According to HSE, the point defect Sn_V in V3Cr4 intermetallic (R-3) (1 of 12 replaced) has a D(E) averaged from about 0.4 eV below to about 0.4 eV above E_F of 0.575 states/eV per atom. According to r²SCAN, strontium palladium tin arsenide (SrPd2SnAs) (Fmm2) has a D(E) averaged from about 0.4 eV below to about 0.4 eV above E_F of 0.440 states/eV per atom. At the optB88-vdW level, the point defect V_In⁰ in iridium indium boride (Ir3InB) (Pm-3m) (40-atom supercell) shows a D(E) averaged from about 0.4 eV below to about 0.4 eV above E_F of 0.454 states/eV per atom. According to HSEsol, the point defect Sb_Al in TiCu2Al intermetallic (Fm-3m) (1 of 8 replaced) has a D(E) averaged from about 0.4 eV below to about 0.4 eV above E_F of 0.335 states/eV per atom. According to rMS-RPBEl, W3GeSi5 (Fmm2) has a D(E) averaged from about 0.4 eV below to about 0.4 eV above E_F of 0.134 states/eV per atom. At the GGA-PBEsol level, NbTa7Mo (Imm2) shows a D(E) averaged from about 0.4 eV below to about 0.4 eV above E_F of 1.193 states/eV per atom, a G_H of 70.75 GPa, a VRH-averaged elastic modulus E of 190.9 GPa, a highest Γ-point phonon frequency of the simulation cell of 195.5 cm-1, a mixing energy relative to NbMo8 and NbTa8 in the I4/mmm structure of -38.32 meV/atom and a Poisson's ratio (Hill) of 0.349. According to LDA, a neutral Ir-on-Ag antisite in Ba2IrAgC (P4/mmm) (30-atom cell) has a D(E) averaged from about 0.4 eV below to about 0.4 eV above E_F of 0.389 states/eV per atom. According to r2SCAN+SOC, the point defect V_Si⁰ (site 2 of 2) in sodium palladium silicide (NaPd3Si2) (Imm2) (36-atom supercell) has a D(E) averaged from about 0.4 eV below to about 0.4 eV above E_F of 0.271 states/eV per atom. According to r²SCAN, Pt6AgAu3Cu4 intermetallic (P1) has a D(E) averaged from about 0.4 eV below to about 0.4 eV above E_F of 0.585 states/eV per atom and a mixing energy relative to Pt3Ag2Cu2 and Pt3Au2Cu2 in the C2/m structure of -2.500 meV/atom. According to LDA, silver fluoride (Ag3F8) (P21/c) has a D(E) averaged from about 0.4 eV below to about 0.4 eV above E_F of 0.369 states/eV per atom. At the r²SCAN level, YRu4P12 (Im-3) shows a D(E) averaged from about 0.4 eV below to about 0.4 eV above E_F of 0.176 states/eV per atom. At the LDA level, Ga2V8C3N3 (P-3m1) shows a D(E) averaged from about 0.4 eV below to about 0.4 eV above E_F of 0.618 states/eV per atom. At the LDA level, lanthanum tin oxide (La5Sn3O) (P63/mcm) shows a D(E) averaged from about 0.4 eV below to about 0.4 eV above E_F of 0.682 states/eV per atom. At the r²SCAN level, the point defect Au_Ru (site 1 of 2) in Hf5Ru3 intermetallic (P4/mmm) (1 of 12 replaced) shows a D(E) averaged from about 0.4 eV below to about 0.4 eV above E_F of 0.664 states/eV per atom. At the r²SCAN level, V7Ni6 intermetallic (R-3m) shows a D(E) averaged from about 0.4 eV below to about 0.4 eV above E_F of 1.169 states/eV per atom. At the LDA level, the point defect Ga_i⁰ in titanium gallium carbide (Ti3GaC) (Cmmm) (30-atom supercell) (remark: doubtful: the average over energy may be far from the value at the Fermi level itself, and can even change the other way) shows a D(E) averaged from about 0.4 eV below to about 0.4 eV above E_F of 0.670 states/eV per atom. According to GGA-PBEsol, Ti3TaCo8 (P-4m2) has a D(E) averaged from about 0.4 eV below to about 0.4 eV above E_F of 1.404 states/eV per atom, an electron spin polarization in an energy window around E_F of -6.27 % and a maximum atom-resolved spin moment of 0.202 μB. According to GGA-PBEsol, the point defect Cu_Ir⁰ in iridium cobalt copper silicide (IrCoCuSi) (F-43m) (32-atom supercell) has a D(E) averaged from about 0.4 eV below to about 0.4 eV above E_F of 0.640 states/eV per atom. At the r²SCAN level, the point defect C_N in Np2NSb (R-3m) (14.3% C doping) shows a D(E) averaged from about 0.4 eV below to about 0.4 eV above E_F of 1.152 states/eV per atom, an electron spin polarization in an energy window around E_F of 53.15 %, a net spin magnetic moment per cell of 51.45 μB and a maximum atom-resolved spin moment of 3.583 μB. According to r2SCAN+rVV10, the point defect V_Sn⁰ (site 1 of 3) in TiFe6Sn6 intermetallic (P6/mmm) (39-atom supercell) (remark: not the ground state) has a D(E) averaged from about 0.4 eV below to about 0.4 eV above E_F of 0.529 states/eV per atom, an electron spin polarization in an energy window around E_F of -22.77 %, a net spin magnetic moment per cell of 47 μB and a maximum atom-resolved spin moment of 2.742 μB. At the GGA-PBEsol level, hafnium palladium zinc germanide (Hf2PdZnGe2) (Pmc21) shows a D(E) averaged from about 0.4 eV below to about 0.4 eV above E_F of 0.511 states/eV per atom. At the optPBE-vdW level, the point defect V_Si⁰ (next to 3 Mo, 6 Si, 2 Ti and 1 Zr) in zirconium titanium molybdenum silicide (ZrTiMo2Si4) (Pmm2) (32-atom supercell) shows a D(E) averaged from about 0.4 eV below to about 0.4 eV above E_F of 0.761 states/eV per atom. According to GGA-PBEsol, C substituting for N (site 2 of 2) in BaCaN4 (C2) (1 in 16) has a D(E) averaged from about 0.4 eV below to about 0.4 eV above E_F of 0.434 states/eV per atom. At the HSE level, the point defect Fe_Ni⁰ in FeCo3Ni3 intermetallic (P63/m) (28-atom supercell) (remark: doubtful: the cells may be in different spin or electronic states, so their differences needn't come from the stated change) shows a D(E) averaged from about 0.4 eV below to about 0.4 eV above E_F of 0.276 states/eV per atom, an electron spin polarization in an energy window around E_F of -22.30 %, a net spin magnetic moment per cell of 45.43 μB and a maximum atom-resolved spin moment of 3.294 μB. At the HSE level, SrMg4Pd2 intermetallic (P42/mnm) shows a D(E) averaged from about 0.4 eV below to about 0.4 eV above E_F of 0.361 states/eV per atom. At the GGA-PBEsol level, the point defect Mg_Ca in Ca2IrPd3Sn4 intermetallic (P-4m2) (1 of 8 replaced) shows a D(E) averaged from about 0.4 eV below to about 0.4 eV above E_F of 0.442 states/eV per atom. At the LDA level, the point defect N_O (site 2 of 4) in iridium bismuth oxide (IrBi3O7) (Cmcm) (1 of 28 replaced) shows a D(E) averaged from about 0.4 eV below to about 0.4 eV above E_F of 0.290 states/eV per atom. At the GGA-PBEsol level, Sc2Ru3Co (R-3m) shows a D(E) averaged from about 0.4 eV below to about 0.4 eV above E_F of 1.054 states/eV per atom, an electron spin polarization in an energy window around E_F of -14.34 % and a maximum atom-resolved spin moment of 0.578 μB. At the HSE level, the point defect V_S⁰ in Mo3S3Br (R-3) (28-atom supercell) shows a D(E) averaged from about 0.4 eV below to about 0.4 eV above E_F of 0.298 states/eV per atom. According to GGA-PBEsol, BaAg2Al intermetallic (P63/mmc) has a D(E) averaged from about 0.4 eV below to about 0.4 eV above E_F of 0.560 states/eV per atom. According to r²SCAN, Sc substituting for Hf in Hf2Zr3TiN6 (C2/m) (1 in 6) has a D(E) averaged from about 0.4 eV below to about 0.4 eV above E_F of 0.355 states/eV per atom. According to r²SCAN, the point defect Sc_Y in yttrium cobalt silicide (YCoSi) (P4/nmm) (1 of 8 replaced) (remark: doubtful: the cells may be in different spin or electronic states, so their differences needn't come from the stated change) has a D(E) averaged from about 0.4 eV below to about 0.4 eV above E_F of 0.615 states/eV per atom and a net spin magnetic moment per cell of 2.05 μB.